Simulation summary

orthorhombic SrPb$_2$Zr$_3$F$_{18}$ (space group No. 71) by r2SCAN -> cell volume per atom 22.2 Å3/atom